{"formula": "bare Ru(0001)", "case": "reaction SiC4H10* + SiC4H9* + H* → Si2C4H11* + C4H9* at a full inhibitor layer of butylsilane (bound by SiH3(nBu) → SiC4H10* + H2; 6.3 per nm²), 1.57 nm² cell", "xc": "transition-state theory on r2SCAN+rVV10", "remark": "this method missed its lab check on layers' densities and losses; the products may lie far above their lowest places; with estimated vibrations", "log10(k_−1/s⁻¹) for the reverse step at 250 °C": 8.4}
{"formula": "OH-terminated amorphous SiO2 (4.1 OH nm⁻²)", "case": "reaction C7H5O2* + H* → PhCOOH at a full inhibitor layer of benzoic acid (bound by PhCOOH + OH* → C7H5O2* + H2O; 3.4 per nm²), cell footprint 1.45 nm²", "xc": "transition-state theory on optB88-vdW//r2SCAN+rVV10", "remark": "r2SCAN+rVV10 missed its lab check on layers' densities and losses; an unconfirmed saddle; one patch of a glass that a learned potential made; the loss may only thin the layer; the slab has a lower form; with estimated vibrations", "log10(r_net / s⁻¹) per site at 150 °C, competing reactions neglected": -2.1, "log10(r_net / s⁻¹) per site at 250 °C, competing reactions neglected": 1.9, "log10(r_net / s⁻¹) per site at 350 °C, competing reactions neglected": 4.5, "log10(r_net / s⁻¹) per site at 450 °C, competing reactions neglected": 6.4}
{"formula": "hydroxylated monoclinic HfO2(-111), with 2.3 terminal OH and 2.3 bridging OH per nm²", "case": "reaction O-H* + HfCl4 → O-HfCl3* + HCl at a full inhibitor layer of butanethiol (bound by BuSH + OH* → C4H9S* + H2O; 3.8 per nm²), less one molecule per cell,, 1.31 nm² cell", "xc": "r2SCAN+rVV10", "remark": "not checked against measurements", "energy of the adsorbed products relative to the separated reactants [eV]": -1.35, "reaction energy between isolated reactants and isolated products [eV]": -0.96}
{"formula": "clean copper (111) surface", "case": "reaction [C2H2N3]* + Ru(tmm)(CO)3 → [C2H2N3]Ru(tmm)(CO)2* + CO (Ru(tmm)(CO)3 = tricarbonyl(trimethylenemethane)ruthenium) at a full inhibitor layer of 1,2,4-triazole (bound by triazole → C2H2N3* + ½ H2; 5.4 per nm²), less one molecule per cell,, A = 1.48 nm², P = 10 Pa", "xc": "transition-state theory on r2SCAN+rVV10", "remark": "not checked against measurements; with estimated vibrations", "Arrhenius activation energy for desorption of the gaseous product at 250 °C [eV]": 0.28, "log10(ν_des / s⁻¹) of the gaseous product at 250 °C": 14.5, "log10 k_des (k_des in s⁻¹) for the gaseous product at 250 °C": 11.7}
{"formula": "clean tungsten (110) surface", "case": "reaction HfCp2Me2 → Hf(C5H5)2Me* + Me* (HfCp2Me2 = bis(cyclopentadienyl)dimethylhafnium) at a full inhibitor layer of butanethiol (bound by BuSH → C4H9S* + ½ H2; 6.1 per nm²), less one molecule per cell,, cell footprint 1.48 nm²", "xc": "rev-vdW-DF2//r2SCAN+rVV10", "remark": "not checked against measurements; from a constrained structure, not a true saddle; the reference layer relaxed to a lower form", "transition-state energy referenced to the reactants at infinite separation [eV]": 4.15, "reaction barrier from the adsorbed state [eV]": 4.67}
{"formula": "TiN(111) surface with a full O monolayer at bulk-continuation N sites, one in three O present as O-H", "case": "reaction O-H* + MoO2(acac)2 → O-MoO2(acac)* + Hacac (MoO2(acac)2 = bis(acetylacetonato)dioxomolybdenum), A = 1.62 nm², P = 10 Pa", "xc": "transition-state theory on rev-vdW-DF2//r2SCAN+rVV10", "remark": "this method missed its lab check on sticking probabilities; a structure isn't fully relaxed; other bonds change too; the path was followed in a higher electronic state", "log10(k_−1/s⁻¹) for the reverse step at 250 °C": 1.7, "log10 of the reaction probability per impingement at T = 250 °C": -9.2}
{"formula": "amorphous Si3N4 with 4.3 NH2 and 4.3 NH per nm²", "case": "reaction N-H* + MoCp2H2 → N-MoH(C5H5)2* + H2 (MoCp2H2 = bis(cyclopentadienyl)dihydridomolybdenum) at a full inhibitor layer of acetic acid (bound by AcOH + NH2* → C2H3O2* + NH3; 4.3 per nm²), less one molecule per cell,, 1.16 nm² cell, gas at 10 Pa", "xc": "transition-state theory on HSE06-D3(BJ)//r2SCAN+rVV10", "remark": "not checked against measurements; a structure isn't fully relaxed; from a constrained structure, not a true saddle; its edge-sharing tetrahedra may be unusually reactive; one patch of a glass that a learned potential made; the slab has a lower form; with estimated vibrations", "log10 of the first-order rate constant for reaction of the adsorbed species, in s⁻¹, at 250 °C": -21.3}
{"formula": "amorphous MoO3 with 4.1 OH/nm² (model of the native oxide on Mo)", "case": "reaction C4H9S* + H2 → BuSH + H* at a full inhibitor layer of butanethiol (bound by BuSH + OH* → C4H9S* + H2O; 4.1 per nm²), cell footprint 1.46 nm²", "xc": "rev-vdW-DF2//r2SCAN+rVV10", "remark": "r2SCAN+rVV10 missed its lab check on layers' densities and losses; one patch of a glass that a learned potential made", "energy of the adsorbed products relative to the separated reactants [eV]": 1.14, "reaction energy between isolated reactants and isolated products [eV]": 1.31, "desorption energy of the gaseous by-product [eV]": 0.18}